DFT results

PBE predicts that neutral antisite niobium on the titanium sublattice (Nb(Ti)) in TiTaNbC₃ (space group P3m1) (24-atom cell) has an average outward relaxation of the first-neighbor shell around the defect of 0.018 angstrom and a maximum displacement of a host atom from its unrelaxed position of 0.020 angstrom.
PBEsol gives a neutral Sn vacancy (site 1 of 4) in Sn2SiGe3 (space group P3m1) (36-atom cell) an average outward relaxation of the first-neighbor shell around the defect of -0.608 angstrom and a maximum displacement of a host atom from its unrelaxed position of 0.612 angstrom.
PBEsol predicts that a neutral vacancy on the arsenic sublattice (V(As)) in In₃P₂As (space group Imm2) (30-atom cell) has an average outward relaxation of the first-neighbor shell around the defect of -0.292 angstrom and a maximum displacement of a host atom from its unrelaxed position of 0.536 angstrom.
PBE predicts that a neutral vacancy on the sulfur sublattice (V(S)) in CuInSSe (space group R3m) (28-atom cell) has an average outward relaxation of the first-neighbor shell around the defect of 0.221 angstrom and a maximum displacement of a host atom from its unrelaxed position of 1.142 angstrom.
PBE+D3(BJ) predicts that a neutral vacancy on the sulfur sublattice (V(S)) (site 6 of 7) in Ta₃NbS₇Se (space group P3m1) (36-atom cell) has an average outward relaxation of the first-neighbor shell around the defect of 0.231 angstrom and a maximum displacement of a host atom from its unrelaxed position of 0.564 angstrom.
PBEsol gives a neutral Si vacancy (site 1 of 6) in SnGeSi3 (space group R3m) (30-atom cell) an average outward relaxation of the first-neighbor shell around the defect of -0.520 angstrom and a maximum displacement of a host atom from its unrelaxed position of 1.610 angstrom.
r2SCAN+D3(BJ) gives a neutral Te vacancy in TaWS3Te (space group P3m1) (24-atom cell) an average outward relaxation of the first-neighbor shell around the defect of -0.089 angstrom and a maximum displacement of a host atom from its unrelaxed position of 0.112 angstrom.
PBEsol predicts that neutral antisite zirconium on the molybdenum sublattice (Zr(Mo)) in ZrMo₂ (space group I4₁/amd) (under -0.8% of biaxial strain in the (001) plane, 24-atom cell) has an average outward relaxation of the first-neighbor shell around the defect of 0.046 angstrom and a maximum displacement of a host atom from its unrelaxed position of 0.055 angstrom.
PBEsol predicts that a neutral Si vacancy (next to 4 Hf, 2 Si and 3 Zr) in HfZrSi2 (space group Pmn21) (32-atom cell) has an average outward relaxation of the first-neighbor shell around the defect of -0.023 angstrom and a maximum displacement of a host atom from its unrelaxed position of 0.099 angstrom.
PBE gives a neutral vacancy on the sulfur sublattice (V(S)) in thallium bismuth disulfide (TlBiS₂) (space group R3̄m) (28-atom cell) an average outward relaxation of the first-neighbor shell around the defect of -0.037 angstrom and a maximum displacement of a host atom from its unrelaxed position of 0.131 angstrom.
PBEsol gives a neutral vacancy on the magnesium sublattice (V(Mg)) in SrMgSe₂ (space group R3̄m) (under -1.5% of biaxial strain in the (0001) plane ({111} on the underlying cubic axes), 28-atom cell) an average outward relaxation of the first-neighbor shell around the defect of 0.134 angstrom and a maximum displacement of a host atom from its unrelaxed position of 0.152 angstrom.
PBEsol gives a neutral In vacancy (site 2 of 2) in In2Al3As5 (space group Cm) (30-atom cell) an average outward relaxation of the first-neighbor shell around the defect of -0.395 angstrom and a maximum displacement of a host atom from its unrelaxed position of 0.459 angstrom.
PBE predicts that a neutral vacancy on the arsenic sublattice (V(As)) in Al₄P₃As (space group R3m) (32-atom cell) has an average outward relaxation of the first-neighbor shell around the defect of -0.166 angstrom and a maximum displacement of a host atom from its unrelaxed position of 0.170 angstrom.
PBE predicts that neutral antisite aluminum on the nickel sublattice (Al(Ni)) in NiCuAl (space group P3m1) (27-atom cell) has an average outward relaxation of the first-neighbor shell around the defect of 0.017 angstrom and a maximum displacement of a host atom from its unrelaxed position of 0.107 angstrom.
PBEsol gives a neutral C vacancy (site 5 of 5) in TiSi4C5 (space group R3m) (40-atom cell) an average outward relaxation of the first-neighbor shell around the defect of 0.055 angstrom and a maximum displacement of a host atom from its unrelaxed position of 0.067 angstrom.
PBE gives a neutral vacancy on the antimony sublattice (V(Sb)) in La₄BiSb (space group I4mm) (30-atom cell) an average outward relaxation of the first-neighbor shell around the defect of 0.027 angstrom and a maximum displacement of a host atom from its unrelaxed position of 0.069 angstrom.
PBE predicts that a neutral vacancy on the silicon sublattice (V(Si)) (site 1 of 6) in TaMoPt₄Si₆ (space group Pm) (24-atom cell) has an average outward relaxation of the first-neighbor shell around the defect of -0.027 angstrom and a maximum displacement of a host atom from its unrelaxed position of 0.179 angstrom.
PBE predicts that a neutral Ag vacancy (next to 8 Ag and 4 In) in Ag6InSn (space group P4/mmm) (32-atom cell) has an average outward relaxation of the first-neighbor shell around the defect of -0.038 angstrom and a maximum displacement of a host atom from its unrelaxed position of 0.040 angstrom.
PBE predicts that a neutral vacancy on the silicon sublattice (V(Si)) (next to 4 Ge) in SnSi₂CGe₂ (space group Imm2) (30-atom cell) has an average outward relaxation of the first-neighbor shell around the defect of -0.498 angstrom and a maximum displacement of a host atom from its unrelaxed position of 0.652 angstrom.
PBEsol gives a neutral vacancy on the zirconium sublattice (V(Zr)) (site 1 of 2) in HfZr₃O₈ (space group Amm2) (24-atom cell) an average outward relaxation of the first-neighbor shell around the defect of 0.058 angstrom and a maximum displacement of a host atom from its unrelaxed position of 0.298 angstrom.
PBE gives neutral antisite sodium on the lithium sublattice (Na(Li)) in LiNaAg₂O₂ (space group C2/c) (24-atom cell) an average outward relaxation of the first-neighbor shell around the defect of 0.207 angstrom and a maximum displacement of a host atom from its unrelaxed position of 0.423 angstrom.
PBE gives a neutral Si vacancy (next to 4 Ge, 1 Mo, 1 Si and 4 W) in W2MoGe2Si4 (space group Imm2) (27-atom cell) an average outward relaxation of the first-neighbor shell around the defect of -0.016 angstrom and a maximum displacement of a host atom from its unrelaxed position of 0.172 angstrom.
PBE+D3(BJ) gives a neutral W-on-Mo antisite in MoWS4 (space group P-6m2) (24-atom cell) an average outward relaxation of the first-neighbor shell around the defect of 0.002 angstrom and a maximum displacement of a host atom from its unrelaxed position of 0.005 angstrom.
r2SCAN gives a neutral vacancy on the silicon sublattice (V(Si)) (next to 4 Si) in SnSi₃ (space group Pmn2₁) (32-atom cell) an average outward relaxation of the first-neighbor shell around the defect of -0.594 angstrom and a maximum displacement of a host atom from its unrelaxed position of 2.248 angstrom.
PBEsol gives a neutral vacancy on the silver sublattice (V(Ag)) in YAu₄Ag (space group F4̄3m) (24-atom cell) an average outward relaxation of the first-neighbor shell around the defect of 0.000 angstrom and a maximum displacement of a host atom from its unrelaxed position of 0.008 angstrom.
PBEsol predicts that a neutral S vacancy in GdS (space group Fm-3m) (32-atom cell) (remark: not the ground state) has an average outward relaxation of the first-neighbor shell around the defect of 0.035 angstrom and a maximum displacement of a host atom from its unrelaxed position of 0.035 angstrom.
PBEsol predicts that a neutral vacancy on the fluorine sublattice (V(F)) in α-aluminum trifluoride (space group R3̄c) (32-atom cell) has an average outward relaxation of the first-neighbor shell around the defect of -0.030 angstrom and a maximum displacement of a host atom from its unrelaxed position of 0.079 angstrom.
rev-vdW-DF2 predicts that a neutral vacancy on the germanium sublattice (V(Ge)) in GeBiSbS₄ (space group R3m) (28-atom cell) has an average outward relaxation of the first-neighbor shell around the defect of -0.081 angstrom and a maximum displacement of a host atom from its unrelaxed position of 0.906 angstrom.
PBEsol predicts that a neutral N vacancy in δ′-Ti2N (space group I41/amd) (30-atom cell) has an average outward relaxation of the first-neighbor shell around the defect of 0.021 angstrom and a maximum displacement of a host atom from its unrelaxed position of 0.074 angstrom.
r2SCAN predicts that a neutral vacancy on the magnesium sublattice (V(Mg)) (site 3 of 3) in Mg₅ZnO₆ (space group C2/m) (24-atom cell) has an average outward relaxation of the first-neighbor shell around the defect of 0.108 angstrom and a maximum displacement of a host atom from its unrelaxed position of 0.142 angstrom.
PBE predicts that a neutral vacancy on the tantalum sublattice (V(Ta)) (site 2 of 2) in tantalum monocarbide (TaC) (space group P6₃mc) (32-atom cell) has an average outward relaxation of the first-neighbor shell around the defect of 0.222 angstrom and a maximum displacement of a host atom from its unrelaxed position of 0.665 angstrom.
PBEsol predicts that a neutral vacancy on the oxygen sublattice (V(O)) (4-fold site) in Ba₂LaTaO₆ (space group C2/m) (30-atom cell) has an average outward relaxation of the first-neighbor shell around the defect of 0.024 angstrom and a maximum displacement of a host atom from its unrelaxed position of 0.134 angstrom.